With revTPSS, we obtain for TiVO4 [I-4m2] a DOS near EF (about ±0.2 eV) of 0.528 states/eV per atom, a spin polarization P close to the Fermi level of 98.74 % and a largest single-site spin moment (m_max) of 1.003 μ_B.

With LDA, we obtain for tetragonal TiWPtAl [P4mm] a DOS near EF (about ±0.2 eV) of 0.776 states/eV per atom and an average Fermi velocity of 3.436 10⁵ m/s.

Calculations on HfTiNbN3 [P3m1] (-2.4% biaxial strain in the (0001) plane, other dimensions held) with PBE yield a DOS near EF (about ±0.2 eV) of 0.393 states/eV per atom, a strain energy of 25.82 meV per atom and a mean in-plane normal stress in the tension-positive convention of -16.52 GPa.

Calculations on monoclinic TaNbW2 [P2/m] with PBEsol yield a DOS near EF (about ±0.2 eV) of 0.685 states/eV per atom.

With AM05, we obtain for Cu3Au-type MnPt3 a DOS near EF (about ±0.2 eV) of 0.813 states/eV per atom, a spin polarization P close to the Fermi level of 29.57 %, a VRH shear modulus G of 111.2 GPa, a Young's modulus (Voigt–Reuss–Hill average) of 291.4 GPa, a C11 of 359.9 GPa and a C12 of 203.0 GPa.

Calculations on a nanosheet of HfTaS2Te2 (in-plane strain: +0.5%, biaxial) with LDA yield a DOS near EF (about ±0.2 eV) of 0.525 states/eV per atom, a strain energy of 0.312 meV per atom and an average in-plane stress (tensile positive) of 0.392 N/m.

Calculations on cubic Y3ScCu4 [Im-3m] with LDA yield a DOS near EF (about ±0.2 eV) of 0.633 states/eV per atom.

Calculations on monoclinic Au2InSb [P21/m] with PBE yield a DOS near EF (about ±0.2 eV) of 0.435 states/eV per atom.

Calculations on WGeSi [I4mm] (at 3 GPa) with PBEsol+SOC yield a DOS near EF (about ±0.2 eV) of 0.145 states/eV per atom.

Calculations on trigonal PdAu3Sn [P3m1] (under biaxial strain of -1.5% in the (0001) plane) with PW91 yield a DOS near EF (about ±0.2 eV) of 0.436 states/eV per atom.

Calculations on tetragonal PtAs2 [I4/mmm] with rSCAN yield a DOS near EF (about ±0.2 eV) of 0.425 states/eV per atom and an average Fermi velocity of 7.197 10⁵ m/s.

With PBEsol, we obtain for rhombohedral CuBiO3 [R-3c] (remark: doubtful) a DOS near EF (about ±0.2 eV) of 0.429 states/eV per atom.

Calculations on tetragonal TaWCN [P4/mmm] with revPBE yield a DOS near EF (about ±0.2 eV) of 0.503 states/eV per atom and an average Fermi velocity of 6.578 10⁵ m/s.

Calculations on cubic KMgNdHg [F-43m] with PBEsol yield a DOS near EF (about ±0.2 eV) of 2.432 states/eV per atom, an average Fermi velocity of 1.386 10⁵ m/s, a spin polarization P close to the Fermi level of 60.57 % and a largest single-site spin moment (m_max) of 3.344 μ_B.

With r²SCAN, we obtain for tetragonal NiIn2Bi2 [I4mm] a DOS near EF (about ±0.2 eV) of 0.530 states/eV per atom.

When HfN (Fm-3m) is measured, the shear modulus is 202 GPa (cubic), the Young's modulus is 411 GPa (rock salt), the C12 is 119 GPa (rock salt) and the C44 is 150 GPa (rock salt). Calculations on rock-salt HfN [Fm-3m] with PBE yield a DOS near EF (about ±0.2 eV) of 0.312 states/eV per atom, an average Fermi velocity of 10.65 10⁵ m/s, a VRH shear modulus G of 155.2 GPa, a Young's modulus (Voigt–Reuss–Hill average) of 390.1 GPa, a C12 of 111.7 GPa and a C44 of 117.6 GPa.

Calculations on cubic InAuPdSb [F-43m] with LDA yield a DOS near EF (about ±0.2 eV) of 0.756 states/eV per atom and an average Fermi velocity of 5.239 10⁵ m/s.

With r²SCAN, we obtain for orthorhombic LaTiSi2 [Pmn21] (under biaxial strain of +0.5% in the (001) plane) a DOS near EF (about ±0.2 eV) of 0.609 states/eV per atom.

Calculations on hexagonal WN [P63mc] with PW91 yield a DOS near EF (about ±0.2 eV) of 0.694 states/eV per atom.

Calculations on orthorhombic PdAuSn8 [C222] (-0.8% uniaxial deformation along [010]) with PBE yield a DOS near EF (about ±0.2 eV) of 0.367 states/eV per atom.

Calculations on tetragonal Sr2NbSnO6 [I4/m] with r²SCAN yield a DOS near EF (about ±0.2 eV) of 0.209 states/eV per atom.

Calculations on rhombohedral BiRuO3 [R3c] (ε = +1.5% along [0001], all other strain components zero) with PBEsol yield a DOS near EF (about ±0.2 eV) of 0.721 states/eV per atom.

With PBEsol, we obtain for rhombohedral Cr2VWMn4 [R-3m] a DOS near EF (about ±0.2 eV) of 1.298 states/eV per atom.

Calculations on monoclinic Ru3Cu4Al3 [Pm] (at p = 2.5 GPa) with PBEsol yield a DOS near EF (about ±0.2 eV) of 0.492 states/eV per atom.

Calculations on trigonal SiNbAlC [P-3m1] with PBEsol yield a DOS near EF (about ±0.2 eV) of 0.423 states/eV per atom.

As measured, ZrFe2 (Fd-3m) has an ordered moment of 1.56 μB (MgCu2 type, for Fe). Calculations on C15 ZrFe2 [Fd-3m] with LDA yield a DOS near EF (about ±0.2 eV) of 1.364 states/eV per atom, a spin polarization P close to the Fermi level of -17.01 % and a largest single-site spin moment (m_max) of 1.377 μ_B.

Calculations on orthorhombic TiAl2 [Cmmm] with r²SCAN yield a DOS near EF (about ±0.2 eV) of 0.407 states/eV per atom.

With r²SCAN, we obtain for orthorhombic NbTi3Si2Ge2 [Pmm2] (under biaxial strain of -0.8% in the (001) plane) a DOS near EF (about ±0.2 eV) of 0.478 states/eV per atom, a strain energy of 2.003 meV per atom and a mean in-plane normal stress in the tension-positive convention of -2.258 GPa.

When unstrained Ni2MnGa (L2_1 austenite, Fm-3m) is measured, the ordered moment is 3.84 μB (for Mn, neutron diffraction). With PBEsol, we obtain for cubic Ni2MnGa [Fm-3m] (under biaxial strain of +1.5% in the (111) plane) a DOS near EF (about ±0.2 eV) of 0.687 states/eV per atom, an average Fermi velocity of 4.197 10⁵ m/s, a spin polarization P close to the Fermi level of -31.71 %, a largest single-site spin moment (m_max) of 3.218 μ_B, a strain energy of 6.260 meV per atom and a mean in-plane normal stress in the tension-positive convention of 5.531 GPa.

With rev-vdW-DF2, we obtain for orthorhombic Au2AgIn [Pmm2] a DOS near EF (about ±0.2 eV) of 0.265 states/eV per atom and an average Fermi velocity of 11.87 10⁵ m/s.

With PBE, we obtain for orthorhombic PdNi5Sn2 [Pmm2] (shear strain of +4.5% between the [100] and [010] directions) a DOS near EF (about ±0.2 eV) of 0.654 states/eV per atom, a strain energy of 5.314 meV per atom and a τ_shear of 2.741 GPa.

With LDA, we obtain for IrPtO4 [P-3m1] (+0.8% biaxial strain in the (0001) plane) a DOS near EF (about ±0.2 eV) of 0.450 states/eV per atom.